DFT results

Task: estimate the PBE result for LiY3Pd2Zn2 (R-3m) (on the lattice of LiY3Pd2Cd2).
Answer: DOS near E_F (about ±0.2 eV) 0.825 states/eV per atom

Task: estimate the PBE result for Sn3GeO8 (R-3, No. 148) (remark: without LO-TO splitting).
Answer: highest-frequency Γ mode without LO–TO splitting 637 cm⁻¹

Q: What does PET-OMAD-S (machine-learned potential) give for LiPtInGa (F-43m, No. 216)?
A: The E_form is -0.5 eV/atom.

Q: What does PBE give for W4GaTe8 (F-43m, No. 216)?
A: The density is 9.191 g/cm³, the average nearest-neighbor distance ⟨d_NN⟩ is 2.654 Å, the a is 10.97 Å and the mean first-shell distance ⟨R⟩ for the Te site is 2.785 Å.

Q: What does PW91 give for an isolated sheet of GaSBr (on the lattice of CrSBr)?
A: The EA is 4.9 eV.

Task: estimate the PET-OMAD-S (machine-learned potential) result for ZrSiC2 (P6_3mc, No. 186).
Answer: E_form 0.0 eV/atom

Q: What does PBEsol give for InGaO3 (Cm, No. 8)?
A: The a is 12.19 Å, the b is 3.179 Å, the cell length c is 6.434 Å, the density is 6.446 g/cm³, the average nearest-neighbor distance ⟨d_NN⟩ is 1.955 Å and the ∠(a, c) of the conventional cell is 106.1 degrees.

Q: What does PBE give for K2PtC2 (P-3m1, No. 164) (-1% biaxial strain in the (0001) plane)?
A: The volume per atom is 24 Å³ per atom.